At the r²SCAN level, an interstitial carbon atom in α-quartz SiO2 (P3221) (μ_tot(q = -1) = 1 μB, μ_tot(q = -2) = 0 μB) (remark: such energies were too low in their lab check) shows a vertical photoionization energy for electron emission from charge state -2 of 1.93 eV and a vertical PL energy, valence band hole captured by the defect at q = -2 of 4.68 eV.

According to DD-r2SCAN, an aluminum-on-zirconium substitution in monoclinic ZrO2 (μ_tot(q = +1) = 2 μB, μ_tot(q = 0) = 1 μB) (remark: the same atoms are lower as another defect; the host also self-traps holes; such values missed their lab check) has a vertical photoionisation energy for hole release from charge state +1 of 2.26 eV.

According to HSE06, interstitial C in beta-Ga2O3 (C2/m) (net spin 1 μB at charge +1 and 0 μB at charge 0, in a metastable form at charge +1) (remark: one charge is never the lowest (negative U); such energies were too low in their lab check) has a vertical photoionization energy for electron emission from charge state 0 of 2.59 eV.

According to r²SCAN, a rhenium-on-silicon substitution in β-Si3N4 (spin-polarized, total moment 0 μB at charge state -1 and 1 μB at charge state -2, not the lowest-energy structure but a metastable one at charge state -2) (remark: one charge is never the lowest (negative U); such energies were too low in their lab check) has a vertical photoionization energy for electron emission from charge state -2 of 1.63 eV and a vertical PL energy, valence band hole captured by the defect at q = -2 of 3.35 eV.

According to r²SCAN, a pair made of an interstitial hydrogen atom and a zirconium-on-hafnium substitution in monoclinic HfO2 (P21/c) (μ_tot(q = +1) = 0 μB, μ_tot(q = 0) = 1 μB) (remark: one charge is never the lowest (negative U); such energies were too low in their lab check) has a vertical photoionization energy for electron emission from charge state 0 of 1.13 eV.

According to HSE06, an iridium-on-gallium substitution in InGaZnO4 (P2/m) (no cation disorder, net spin moment per supercell 1 μB in charge state +1 and 2 μB in charge state 0) (remark: such energies were too low in their lab check) has a vertical photoionization energy for electron emission from charge state 0 of 1.97 eV and a vertical PL energy, valence band hole captured by the defect at q = 0 of 1.05 eV.